r2SCAN+D3(BJ) run on TiPt2S2Se4 (Cm) finished: volume = 20.8 Å³/atom